Computed values

compound  symmetry  system  method  remark  ΔE_f [eV]
Nb2Te  P4/nmm  neutral Nb-on-Te antisite, 24-atom cell, Te-rich  SevenNet-l3i5 (machine-learned potential)  doubtful: it includes the strain energy of another functional's geometry  2.79